[DFT (LDA)] Ag2ClBr [No. 166], mercury-on-silver substitution (Hg(Ag)), 1 in every 14 substituted: calculated widest gap near the Fermi level = 1.064 eV, calculated gap between filled and empty levels = 0.000 eV